DFT results

We ran PBEsol on HSE06 geometries on the $\mathrm{Au_{Hf}}$ defect in monoclinic HfO$_{2}$ (P2$_{1}$/c, #14) (charge -2, spin 1/2, about C1 symmetry, nucleus: Au with 4 O at 2.06 to 2.23 Å, part of the defect and with the most spin) (remark: transition-metal guests' couplings missed their lab check; the orbital term is left out, and may be large) and found that its A$_{iso}$(¹⁹⁷Au) is -124 MHz and its ¹⁹⁷Au anisotropic hyperfine coupling b (A$_{∥}$ = a + 2b) is -23.0 MHz.
When the metal atom (of those within 4 Å) whose 1s level changes most at an O vacancy (charge +2) in amorphous Ga-Zn oxide (Ga:Zn = 1:2) is calculated with HSE06 ΔSCF on r2SCAN geometries (remark: not checked against measurements; a learned potential made the glass; without the cell's charged background, about 0.2 eV higher per unit of positive charge; some sites include a lasting rearrangement of the glass), the Zn 2p BE shift vs. the defect-free film's Zn mean (average of 6 Zn sites) is 0.63 eV, the Zn 2p BE shift vs. the defect-free film's Zn mean (lowest of 6 Zn sites) is 0.19 eV and the ΔBE(Zn 2p) relative to the Zn mean in the defect-free film (max of 6 Zn sites) is 1.13 eV.
When Ir on Si's site in alpha-quartz SiO2 (P3221) (charge 0, spin 3/2, about C1 symmetry, nucleus: Si with 4 O at 1.61 to 1.62 Å, 3.18 Å from the atom with the most spin) is calculated with r2SCAN on HSE06 geometries (remark: the isotropic part lacks core polarization), the isotropic hyperfine interaction with the ²⁹Si nucleus is -3.27 MHz and the anisotropic part b of the silicon-29 hyperfine interaction (where A∥ = a + 2b) is -0.78 MHz.
When NiBe (Pm-3m) (r2SCAN structure) is calculated with HSE06 (remark: the lattice has imaginary phonons at 295 K in one or more functionals), the specific Sharvin conductance, (001) plane is 0.881 ×10¹⁵ S/m², the specific Sharvin conductance, (110) plane is 0.814 ×10¹⁵ S/m² and the specific Sharvin conductance, (111) plane is 0.821 ×10¹⁵ S/m².
When one impact of a neutral 25 eV Ar atom on rearranged form of amorphous Si3N4 with F and NH (incident along the normal, aimed at a point 0.1 Å from the highest Si atom, on a line that passes 0.69 Å from F 0.6 Å above the top and 0.10 Å from Si 0.8 Å below the top, slab at 0 K, depths below the host's highest atom, negative above it) is calculated with r2SCAN molecular dynamics (remark: one trajectory, not a mean; a learned potential made the glass), the increase in potential energy at t = 290.2 fs is 10.71 eV.
We ran r2SCAN ΔSCF on a Ga atom (neighbours O at 1.85, 1.87, 1.96 and 2.11 Å; H at 1.61 Å; nearest metal Ga at 2.72 Å; 1.61 Å from the defect) at interstitial H (charge -1; as H on metal; nearest metals Ga at 1.6 Å, Ga at 1.8 Å, Ga at 2.6 Å, Zn at 2.7 Å and Zn at 3.4 Å) in underdense amorphous InGaZnO$_{4}$ of density 5.24 g/cm³ (remark: not checked against measurements; a learned potential made the glass; usually not the lowest form at this charge; without the cell's charged background, about 0.2 eV higher per unit of positive charge) and found that its Ga 2p chemical shift in binding energy, referenced to the average of all Ga sites in the defect-free film is -0.25 eV.
We ran optB88-vdW//rev-vdW-DF2 on the reaction Ru(EtCp)* → Ru(cyclo[C(CH2CH3)CCHCHCH])* + H* on Ru(10-15) (remark: the same calculation in rev-vdW-DF2 missed its lab check; the barrier may be far too high, as the path may not begin at the reactant's lowest pose) and found that its activation energy (E$_{a}$) relative to the adsorbed reactant state is 1.11 eV.
We ran DD-RSH-CAM on the $\mathrm{Mo_{i}}$ defect in α-quartz GeO$_{2}$ and found that its shortest Mo–O bond length, q = +6 is 1.70 Å, its shortest Mo–O bond length, q = +5 is 1.77 Å, its shortest Mo–O bond length, q = +4 is 1.82 Å, its shortest Mo–O bond length, q = +3 is 1.73 Å, its shortest Mo–O bond length, q = +1 is 1.64 Å and its shortest Mo–O bond length, q = 0 is 1.93 Å.
When Al2NiSc (Cmcm) is calculated with HSE06 (remark: not checked against measurements), the A$_{FS}$ (sum of spin-up and spin-down) is 19.2 Å⁻², the average Fermi velocity is 6.55 ×10⁵ m/s and the N(E$_{F}$) is 0.328 states/(eV atom).
When the gas-phase reaction In(NEt2) → InH + EtN=CHMe is calculated with transition-state theory on PBE0-D3(BJ) (remark: not checked against measurements; the saddle lies below the separated products), the log10(k∞/s⁻¹) at 200 °C is 0.6, the log10(k∞/s⁻¹) at 300 °C is 2.9 and the log10(k∞/s⁻¹) at 400 °C is 4.6.
We ran HSE06 on interstitial H in a stack of a-SiO$_{2}$ between Ru(0001) electrodes, O-enriched by 1.1 per nm² (9.7 Å from the electrode's outer plane at interface 1, in the amorphous SiO$_{2}$, 10.5×10¹³ per cm²) (remark: one site in one model; includes a false magnetism of the electrode) and found that its q at E$_{F}$ of the electrode is 1 e, its Bader electrons gained by the electrode from the defect is 0.56, its shortest bond length of the H atom, to O is 1.02 Å and its Bader charge of the H atom is 0.68 e.
When one Y atom on free-standing monolayer 1H-MoSe2 with one Se vacancy in the upper face is calculated with r2SCAN+rVV10 (remark: not checked against measurements), the E$_{b}$(top→bottom) through the sheet, referenced to the landing site is 4.98 eV and the bottom-to-top penetration barrier (E$_{b}$) from the as-landed adsorbed state is 2.03 eV.
We ran scalar-relativistic ωB97M-V on the Sr–Sr pair (neutral atoms, isolated) (energies in the center-of-mass system, collision at zero impact parameter, lowest state found) (remark: not checked against measurements) and found that its minimum interatomic separation R$_{min}$ in a collision at 1000 eV is 0.637 Å and its minimum interatomic separation R$_{min}$ in a collision at 3000 eV is 0.4555 Å.
We ran LAK + Landauer transport on the (101)[010] symmetric tilt grain boundary in C11b MoSi2 (remark: the same calculation in r2SCAN missed its lab check on pure metals' clean boundaries; sensitive to the cell, as the crystal has few channels) and found that its specific resistance is 3.38 fΩ m², its average probability of electron reflection is 27.7 % and its Landauer conductance divided by cross-sectional area is 0.08187 ×10¹⁵ S/m².
When the gas-phase reaction Hf(CH3O)3Cp + cyclo[OSiH2OSiH2] → Hf(OSiH2OSiH2(cyclo[CHCHCHCHCH]))(CH3O)3 (second reactant: a molecular model of a siloxane ring of two Si; surface modeled: silica) is calculated with ωB97M-V//ωB97X-D3(BJ) (remark: not checked against measurements), the Δ$_{r}$H(298 K) is -76.4 kJ/mol, the reaction Gibbs energy Δ$_{r}$G at 100 °C and 1 bar is -18.1 kJ/mol, the reaction Gibbs energy Δ$_{r}$G at 200 °C and 1 bar is -0.9 kJ/mol, the reaction Gibbs energy Δ$_{r}$G at 300 °C and 1 bar is 16.3 kJ/mol and the reaction Gibbs energy Δ$_{r}$G at 400 °C and 1 bar is 33.5 kJ/mol.
When the reaction Zn(CH3)2(g) → ZnCH3* + CH3* (dissociative adsorption; ZnCH3 goes to the P atom and CH3 to the In atom) at two bonded surface atoms (bare In and bare P) on clean InP(110) surface (1.47 nm² surface cell) is calculated with ωB97M-V//r2SCAN+rVV10 (remark: not checked against measurements), the energy of adsorption before reaction, with negative values for bound states is -0.95 eV and the reaction energy with the separated reactants as the zero of energy, to the product is -1.36 eV.
We ran r2SCAN + SOC on the zirconium molybdenum germanide ZrMoGe (Pnma, #62) (relaxed using the r2SCAN functional, b the shortest axis and c the longest) and found that its specific Sharvin conductance, (001) plane is 0.335 ×10¹⁵ S/m², its specific Sharvin conductance, (100) plane is 0.366 ×10¹⁵ S/m², its specific Sharvin conductance, (010) plane is 0.278 ×10¹⁵ S/m², its specific Sharvin conductance, (110) plane is 0.293 ×10¹⁵ S/m², its specific Sharvin conductance, (101) plane is 0.348 ×10¹⁵ S/m² and its specific Sharvin conductance, (011) plane is 0.282 ×10¹⁵ S/m².
We ran scalar-relativistic PBE0 on a single gas-phase pair of neutral Mg and Cs atoms (pair energy minus the sum of the isolated-atom energies, lowest state found) (remark: not checked against measurements) and found that its interaction energy ΔE$_{int}$ at 1.1 Å is 88.51 eV, its interaction energy ΔE$_{int}$ at 1.2 Å is 64.29 eV, its interaction energy ΔE$_{int}$ at 1.3 Å is 47.30 eV, its interaction energy ΔE$_{int}$ at 1.4 Å is 34.89 eV, its interaction energy ΔE$_{int}$ at 1.5 Å is 25.75 eV and its interaction energy ΔE$_{int}$ at 1.6 Å is 19.05 eV.
When a shorted capacitor of wurtzite Al0.67Sc0.33N (0001) between Al(111) electrodes (8 cation planes thick, ordered alloy with zigzag chains of the rarer cation, fcc Al strained to fit the film, abrupt single-domain model, with 1 N removed and 1 O added for each outermost cation at its top interface, polarized toward the top interface) is calculated with r2SCAN+rVV10 (remark: not checked against measurements; an electrode reconstructed), the out-of-plane strain at the film centre with respect to bulk constrained to the same in-plane lattice is -0.8 %.
When PF$_{2}$O(a) → PFO(a) + F(a) on the Mo(110) facet is calculated with rev-vdW-DF2 (remark: not checked against measurements), the Δ$_{r}$E for separately adsorbed species is -0.65 eV.
When CoCp(CO)2 adsorbed on Si-terminated CoSi2(111) precovered with 1.3 Co(Cp) per nm² (1.49 nm² cell) is calculated with rev-vdW-DF2 (remark: an adsorbed state may be short-lived), the shortest Co–Si bond length between adsorbate and surface is 2.39 Å, the shortest Co(adsorbate)–Co(surface) bond length is 2.68 Å, the shortest C–Co bond length between adsorbate and surface is 1.81 Å, the longest Co-C bond length in the adsorbate is 2.17 Å, the longest C–C bond in the adsorbed species is 1.45 Å and the longest C-O bond length in the adsorbate is 1.20 Å.
When an N atom (bonded to 2 Si at 1.72 Å and 1 Ga at 1.89 Å; 4.9 Å from the defect's centre; 1.1 Å into the amorphous Si3N4 from the interface at the metal face (0001) of Al0.25Ga0.75N) at interstitial H (charge -1; 4.9 Å into the amorphous Si3N4 from the interface at the metal face (0001) of Al0.25Ga0.75N) in a stack of Al$_{0.25}$Ga$_{0.75}$N with Si$_{3}$N$_{4}$ films on its polar faces is calculated with HSE06 ΔSCF (remark: atoms' shifts narrowly missed their lab check; one small model of the interface), the E$_{B}$(N 1s, with defect) − E$_{B}$(N 1s, same atom without defect) is -0.24 eV.
We ran harmonic transition-state theory on r2SCAN+rVV10//rev-vdW-DF2 on SiCl$_{3}$OCH$_{3}$* → CH$_{3}$O* + SiCl$_{3}$* on Si-terminated NbSi$_{2}$(10$\bar{1}$2) (remark: the same calculation in rev-vdW-DF2 missed its lab check on barriers; DFT didn't follow the whole path) and found that its log10 of the forward rate constant in s⁻¹ at 200 °C is 6.2, its log10 of the forward rate constant in s⁻¹ at 300 °C is 7.1, its log10 of the forward rate constant in s⁻¹ at 400 °C is 7.7, its log10 of the reverse reaction rate per site in s⁻¹ at unit coverages and 300 °C is 0.4 and its log₁₀ of the surface reaction probability per collision from the gas phase at 300 °C is -5.8.
We ran r2SCAN+rVV10 on zinc-blende GaN doped with 12.5% Mg on the cation sublattice and compensated by 4.17% vacancies on the N sublattice (zero external stress, random alloy modelled by one Ga$_{42}$Mg$_{6}$N$_{46}$ SQS) and found that its ECN of Ga is 3.9, its average bond distance of Ga to its bonded neighbors is 1.939 Å, its ECN of Mg is 3.5, its average bond distance of Mg to its bonded neighbors is 2.014 Å, its ECN of N is 3.9 and its average bond distance of N to its bonded neighbors is 1.947 Å.
We ran a collision-limit estimate on r2SCAN-D4//PBE0-D3(BJ) on the gas-phase reaction ZrCl3(OiPr) → ZrCl2(OiPr) + Cl (remark: not checked against measurements) and found that its log10 of the upper limit to the high-pressure-limit rate constant (s⁻¹) at 200 °C is -36.9, its log10 of the upper limit to the high-pressure-limit rate constant (s⁻¹) at 300 °C is -27.5 and its log10 of the upper limit to the high-pressure-limit rate constant (s⁻¹) at 400 °C is -20.9.
We ran r2SCAN on an In atom (bonded to 6 O; 2.63 Å from the defect) at interstitial H (charge +1; as a hydroxyl; nearest metals In at 2.5 Å, In at 2.6 Å, Ga at 2.6 Å, In at 2.6 Å and In at 2.7 Å) in amorphous InGaO_x (In/Ga = 2/1) (remark: such values missed their lab check, which had only other elements; a learned potential made the glass) and found that its C_Q(¹¹⁵In) is -133 MHz and its EFG asymmetry parameter η is 0.59.
When an In atom (bonded to 7 O at 2.07 to 2.48 Å; 6.4 Å into the amorphous InGaZnO4 from the interface) in a stack of amorphous SiO$_{2}$ on an amorphous InGaZnO$_{4}$ substrate is calculated with HSE06 ΔSCF (remark: atoms' shifts narrowly missed their lab check; one small model of the interface), the In 3d XPS peak shift towards higher binding energy from the average position inside the amorphous InGaZnO$_{4}$ is 0.03 eV.
When the $\mathrm{Co_{B}}$ defect in zincblende BP (F$\bar{4}$3m, #216) (q = +1, S = 1/2, n$_{def}$ = 1 × 10²⁰ cm⁻³, no scattering by free electrons or holes) is calculated with PBEsol (partly with r2SCAN force constants) + T-matrix and Boltzmann transport (remark: the same calculation in r2SCAN missed its lab check on dopants that give free carriers; leaves out scattering by the defect's spin or reorientation; rough, as its spin state depends on the k-points), the k$_{L}$ (T = 300 K, boundary scattering length 20 nm) is 24.0 W/m·K, the k$_{L}$ (T = 300 K, boundary scattering length 100 nm) is 47.2 W/m·K and the k$_{L}$ (T = 300 K, boundary scattering length 1000 nm) is 66.6 W/m·K.
When the $\mathrm{Li_{Zn}}$ defect in zinc oxide ZnO (most stable geometry for each charge state) is calculated with DD-r2SCAN (remark: not checked against measurements), the Ω$_{rel}$ at q = 0 is -3.8 Å³.
We ran r2SCAN on a Zn atom (neighbours O at 1.97, 1.97, 1.98 and 2.03 Å; nearest metal Ga at 2.91 Å; 4.94 Å from the defect) at an O vacancy (charge +1; the missing O was bonded to 1 In, 1 Ga and 1 Zn; nearest metals Ga at 1.8 Å, Zn at 1.9 Å, In at 2.4 Å, Zn at 3.3 Å and Zn at 3.4 Å) in amorphous mixed oxide of indium, gallium and zinc in the atomic proportions 2:1:2 (remark: not checked against measurements; a learned potential made the glass; the isotropic part lacks core polarization; this form is never the stable one in HSE06) and found that its A$_{iso}$(⁶⁷Zn) is 16.9 MHz, its smallest-magnitude principal value of the ⁶⁷Zn hyperfine tensor is 15.6 MHz, its intermediate-magnitude principal value of the ⁶⁷Zn hyperfine tensor is 16.2 MHz and its largest-magnitude principal component of the zinc-67 hyperfine interaction is 18.7 MHz.
When an isolated slab with 8 metal-atom layers built from bulk P21/c ZrO$_{2}$ in the (110) orientation (H$_{2}$O uptake: 3 per 39 Å² per face) is calculated with r2SCAN+rVV10 (remark: not checked against measurements), the mean cation Bader charge Q$_{B}$ in cation layer 1 from the surface, averaged over the upper and lower faces is 2.70 e, the mean cation Bader charge Q$_{B}$ in cation layer 2 from the surface, averaged over the upper and lower faces is 2.68 e, the mean cation Bader charge Q$_{B}$ in cation layer 3 from the surface, averaged over the upper and lower faces is 2.68 e and the mean cation Bader charge Q$_{B}$ in cation layer 4 from the surface, averaged over the upper and lower faces is 2.68 e.
When polar Pca2₁ ZrO$_{2}$ with cation-site fractions of 6.25% Y and 6.25% Nb (zero external stress, random alloy modelled by one Zr$_{28}$Y$_{2}$Nb$_{2}$O$_{64}$ SQS) is calculated with r2SCAN (remark: not checked against measurements), the a-axis lattice constant is 5.293 Å, the lattice parameter b is 5.080 Å and the c lattice parameter is 5.106 Å.